First-principles data

r2SCAN+rVV10 run on cubic CdSe(110)/tetragonal CuGaS₂(110) interface finished: work of separation W_sep = 0.435 J/m2, minimum interfacial distance = 2.52 Å, interface dipole Δ = -0.356 eV
r2SCAN+rVV10 run on tetragonal TiAlN₂(001) [rock salt (100)]/tetragonal TbPO₄(110) interface (remark: this method failed a lab check: work of separation) finished: work of separation W_sep = 0.934 J/m2
r2SCAN+rVV10 run on P21/m Bi2In4S9(001) on I-42d CuGaSe2(110) finished: work of separation W_sep = 0.759 J/m2, minimum interfacial distance = 2.25 Å, interface dipole Δ = -0.312 eV
r2SCAN+rVV10 run on cubic Mo(100)/cubic Mg₃NF₃(100) interface (remark: this method failed a lab check: work of separation) finished: work of separation W_sep = 1.50 J/m2
r2SCAN+rVV10 run on cubic ScSe(100)/cubic Pd₁₃Te₃(100) interface finished: work of separation W_sep = 2.32 J/m2, minimum interfacial distance = 2.43 Å, V_CPD = -1.83 eV
r2SCAN+rVV10 run on In(101)/TiO2-terminated SrTiO₃(001) (cubic perovskite type) interface (remark: this method failed a lab check: a work of adhesion's change between two substrates) finished: work of separation W_sep = 0.700 J/m2, work of adhesion (capped at twice the metal surface energy) = 0.701 J/m2, θc = 69.1 °
r2SCAN+rVV10 run on R-3m Bi3Se4(0001) on Fm-3m Cu(111), fit 2 finished: work of separation W_sep = 1.33 J/m2, minimum interfacial distance = 2.37 Å, V_CPD = -0.121 eV
r2SCAN+rVV10 run on monoclinic Ni₃Sn₄(001)/tetragonal ZrO₂(100) interface (remark: this method failed a lab check: work of separation) finished: work of separation W_sep = 0.868 J/m2
r2SCAN+rVV10 run on P6/mmm YSi2(10-10) on P-4m2 Si3Ge(210) [diamond structure (310)], fit 4 (remark: this method failed a lab check: work of separation) finished: work of separation W_sep = 1.93 J/m2
r2SCAN+rVV10 run on cubic BaSnO₃(100)/cubic Si(110) interface, lattice match 2 finished: work of separation W_sep = 2.68 J/m2, minimum interfacial distance = 1.66 Å, interface dipole Δ = -1.01 eV
r2SCAN+rVV10 run on Fm-3m CaF2(111) on Ibam Ba2ZnAs2(110) finished: work of separation W_sep = 0.293 J/m2, minimum interfacial distance = 2.75 Å, interface dipole Δ = 0.263 eV
r2SCAN+rVV10 run on cubic GaN(110)/orthorhombic Bi₂MoO₆(100) interface finished: work of separation W_sep = 1.63 J/m2, minimum interfacial distance = 1.88 Å, interface dipole Δ = 0.0717 eV